Calculated properties

Q: What does r²SCAN give for the point defect He_i in zinc-blende AlAs in F-43m (in the lowest form on its migration path) (remark: not checked against measurements)?
A: The Ω_rel at q = 0 is 4.0 Å³.

Q: What does r²SCAN give for chlorine trapped by the nitrogen vacancy in NbN in P-6m2 (Cl next to 6 Nb and 8 N) (remark: rough, from a coarse k-mesh)?
A: The relaxation volume is 9.8 Å³.

Q: What does r²SCAN give for an O_C-Ti_Si pair in 4H-SiC (in its lowest form at each charge) (remark: not checked against measurements)?
A: The relaxation volume in charge state +2 with the Fermi level at the valence band maximum is 2.9 Å³, the trace of the relaxation volume tensor for q = +2, E_F at the CBM is 3.6 Å³, the rate of change of the formation energy with equibiaxial tensile strain in (001), charge +2, Fermi level at the top of the valence band is -200 meV/%, the lowest slope of formation energy vs. tensile strain among defect orientations, uniaxial stress along [100], charge +2, Fermi level at the valence band maximum is -101 meV/% and the max. dE_f/dε over orientations (uniaxial stress ∥ [100], tensile ε > 0, q = +2, E_F = E_VBM) is -39 meV/%.

Q: What does HSE give for a Sn_Hf-Y_Hf pair in monoclinic HfO2 (in its lowest form at each charge) (remark: not checked against measurements)?
A: The relaxation volume in charge state +1 with the Fermi level at the valence band maximum is 10.1 Å³ and the trace of the relaxation volume tensor for q = +1, E_F at the CBM is 10.1 Å³.

Q: What does DD-r²SCAN give for a N_O-Si_Zr pair in m-ZrO2 (in its lowest form at each charge) (remark: not checked against measurements)?
A: The relaxation volume in charge state +3 with the Fermi level at the valence band maximum is -4.3 Å³, the trace of the relaxation volume tensor for q = +3, E_F at the CBM is -3.3 Å³, the rate of change of the formation energy with equibiaxial tensile strain in (001), charge +3, Fermi level at the top of the valence band is -6 meV/% and the first derivative of the defect formation energy with respect to tensile strain, [100] uniaxial stress, q = +3, Fermi level pinned at the top of the valence band is 17 meV/%.

Task: estimate the r²SCAN result for Ga on Hf's site next to Ta on Hf's site in HfZrO4 in Pc (an ordered alloy, in its lowest form at each charge) (remark: not checked against measurements).
Answer: relaxation volume in charge state -1 with the Fermi level at the valence band maximum -1.5 Å³ and trace of the relaxation volume tensor for q = -1, E_F at the CBM -3.6 Å³

Task: estimate the r²SCAN result for a Mn_Ga-P_N pair in wurtzite GaN (in its lowest form at each charge) (remark: not checked against measurements).
Answer: Ω_rel at q = 0 14.1 Å³, rate of change of formation energy with (001) in-plane biaxial tensile strain at charge 0 -371 meV/% and dE_f/dε (uniaxial stress ∥ [100], tensile ε > 0, q = 0) -125 meV/%

Task: estimate the DD-r²SCAN result for S on Ge's site next to Sb on Ge's site in diamond-cubic Ge in Fd-3m (in its lowest form at each charge).
Answer: relaxation volume in charge state +1 with the Fermi level at the valence band maximum 12.8 Å³, trace of the relaxation volume tensor for q = +1, E_F at the CBM 20.6 Å³, rate of change of the formation energy with equibiaxial tensile strain in (001), charge +1, Fermi level at the top of the valence band -77 meV/%, lowest slope of formation energy vs. tensile strain among defect orientations, uniaxial stress along [110], charge +1, Fermi level at the valence band maximum -79 meV/% and max. dE_f/dε over orientations (uniaxial stress ∥ [110], tensile ε > 0, q = +1, E_F = E_VBM) 3 meV/%